According to PBEsol, AuCd3Rh2Zn6 (space group I4mm) (remark: doubtful: the cell and its end members may not have kept one structure) has a ΔE_mix vs. P4/mmm RhAu2Zn3 and P4/mmm RhCd2Zn3 of -9.945 meV atom⁻¹.